Within PET-MAD-S 1.6 (machine-learned potential), SiSn (No. 186) ([1-100] axis strained uniaxially by -1%) (remark: without LO-TO splitting) is found to have a top zone-centre optical mode of 341 1/cm.